{"formula": "TlHgI", "sg": "P4/nmm, no. 129", "xc": "HSE", "calculated energy band gap [eV]": 2.17}
{"formula": "As4SeS4", "sg": "C2/c", "xc": "r2SCAN+rVV10", "calculated energy band gap [eV]": 1.54}
{"formula": "famatinite Cu3SbS4", "sg": "I-42m", "xc": "r2SCAN+rVV10", "calculated energy band gap [eV]": 0.00, "observed": "band gap = 0.74 eV (famatinite, 298 K)"}
{"formula": "(NH4)3Ga2(PO4)3", "sg": "C2/c, no. 15", "xc": "HSE", "calculated energy band gap [eV]": 6.24}
{"formula": "NaTlO2", "sg": "R-3m, no. 166", "xc": "HSE", "calculated energy band gap [eV]": 1.84}
{"formula": "Na3NXe", "sg": "Pm-3m, no. 221", "xc": "HSE", "calculated energy band gap [eV]": 0.68}
{"formula": "RbKPtP2", "sg": "Cmcm", "xc": "HSE", "calculated energy band gap [eV]": 1.39}
{"formula": "Zr3Fe", "sg": "C2/m, no. 12", "xc": "r²SCAN", "calculated energy band gap [eV]": 0.00}
{"formula": "K2Cd(TeO3)2", "sg": "R-3m, no. 166", "xc": "r2SCANh", "calculated energy band gap [eV]": 4.77}
{"formula": "Cu3Ga3Se4Br4", "sg": "P-4, no. 81", "xc": "r²SCAN", "calculated energy band gap [eV]": 1.25}
{"formula": "CsHgI3", "sg": "Pmm2, no. 25", "xc": "HSE", "calculated energy band gap [eV]": 2.17}
{"formula": "BaCaSn", "sg": "Pnma, no. 62", "xc": "HSE", "calculated energy band gap [eV]": 0.63}
{"formula": "LiVMo3O12", "sg": "P1, no. 1", "xc": "HSE", "calculated energy band gap [eV]": 3.36}
{"formula": "Li2Si6O13", "sg": "C2, no. 5", "xc": "r2SCAN+rVV10", "calculated energy band gap [eV]": 5.85}
{"formula": "Na2BaO(O2)", "sg": "P63mc, no. 186", "xc": "HSE", "calculated energy band gap [eV]": 4.18}
{"formula": "CsGe4(SeH)3Se7", "sg": "R3", "xc": "DD-r2SCANH with spin-orbit coupling", "calculated energy band gap [eV]": 3.29}
{"formula": "LaAg(IO3)4", "sg": "Cc", "xc": "HSE", "calculated energy band gap [eV]": 3.97}
{"formula": "Cs3AuSn4", "sg": "Pmmn", "xc": "r2SCAN+rVV10", "calculated energy band gap [eV]": 0.82}
{"formula": "Cs2PdCl2F4", "sg": "I4/mmm, no. 139", "xc": "HSE", "calculated energy band gap [eV]": 2.94}
{"formula": "AgZn2GaTe4", "sg": "P-42m, no. 111", "xc": "DD-r2SCANH with spin-orbit coupling", "calculated energy band gap [eV]": 0.82}
{"formula": "Ca2AcHF6", "sg": "Imm2, no. 44", "xc": "HSE", "calculated energy band gap [eV]": 5.68}
{"formula": "La4O5F2", "sg": "R-3m", "xc": "HSE", "calculated energy band gap [eV]": 5.50}
{"formula": "NaCdAs", "sg": "Pnma, no. 62", "xc": "HSE", "calculated energy band gap [eV]": 0.23}
{"formula": "MgZn5O6", "sg": "Cmmm, no. 65", "xc": "HSE", "calculated energy band gap [eV]": 2.96}